First-principles data

HSE06 ΔSCF on r²SCAN geometries gives a Zn atom (neighbours O at 1.96, 2.02 and 2.03 Å; H at 1.61 Å; nearest metal Zn at 2.65 Å; 1.61 Å from the defect) at an O vacancy with one H 2.1 Å away (charge -1; as H on metal; the missing O was bonded to 2 In, 1 Ga and 1 Zn; the metals nearest to the vacant site are In at 1.3 Å, In at 2.1 Å, Ga at 2.3 Å, Zn at 2.7 Å and Ga at 3.4 Å) in amorphous phase of InGaZnO₄ (3 K/ps quench) (remark: not checked against measurements; a learned potential made the glass; metals trap two of the electrons, and in HSE06 such forms are almost never as stable as charge +1; without the cell's charged background, about 0.2 eV higher per unit of positive charge) a core-level Zn 2p binding-energy shift (relative to its element's mean in the defect-free film) of 0.24 eV. LAK ΔSCF on r²SCAN geometries predicts that a Zn atom (with a share of the trapped electrons; neighbours O at 1.96 and 1.97 Å; nearest metal Zn at 2.42 Å; 1.66 Å from the defect) at an O vacancy with one H 4.2 Å away (charge -1; as H on metal; the missing O was bonded to 4 Zn; the metals nearest to the vacant site are Zn at 1.5 Å, Zn at 1.7 Å, In at 2.1 Å, Zn at 2.7 Å and Zn at 3.3 Å) in amorphous mixed oxide of indium, gallium and zinc in the atomic proportions 1:1:4 (remark: not checked against measurements; a learned potential made the glass; it may ionize in a larger cell; metals trap two of the electrons, and in HSE06 such forms are almost never as stable as charge +1; without the cell's charged background, about 0.2 eV higher per unit of positive charge) has a core-level Zn 2p binding-energy shift (relative to its element's mean in the defect-free film) of -0.24 eV.